DFT results

## AgBi$_3$ [Imm2, no. 44]
r2SCAN+rVV10 results
silver 4d occupation number per atom: 9.8
centroid of the occupied Ag 4d PDOS (E$_F$ = 0): -5.16 eV
bismuth 6s occupation number per atom: 1.9
centroid of the occupied Bi 6s PDOS (E$_F$ = 0): -10.92 eV
bismuth 6p occupation number per atom: 3.2
centroid of the occupied Bi 6p PDOS (E$_F$ = 0): -2.82 eV

## Fe3Al [P2/m]
DFT (r2SCAN) results
iron 3d occupation number per atom: 6.8
centroid of the occupied Fe 3d PDOS (E$_F$ = 0): -2.52 eV
aluminum 3p occupation number per atom: 2.7
centroid of the occupied Al 3p PDOS (E$_F$ = 0): -4.04 eV

## SrZn2Cl6 [C2/c]
r2SCAN+rVV10 results
zinc 3d occupation number per atom: 10
mean energy of the filled zinc 3d states measured from the valence band edge: -5.15 eV
chlorine 3p occupation number per atom: 5.7
mean energy of the filled chlorine 3p states measured from the valence band edge: -1.62 eV

## Gd$_2$Mo$_4$O$_{15}$ [P$\bar{1}$, no. 2]
DFT (r2SCAN) results
gadolinium 5d occupation number per atom: 1.1
mean energy of the filled gadolinium 5d states measured from the valence band edge: -2.95 eV
gadolinium 4f occupation number per atom: 7.0
mean energy of the filled gadolinium 4f states measured from the valence band edge: -2.26 eV
molybdenum 4d occupation number per atom: 3.4
mean energy of the filled molybdenum 4d states measured from the valence band edge: -3.81 eV